DFT results

With AM05, we obtain for TaGe [F-43m] a volume per atom of 24 A^3/atom.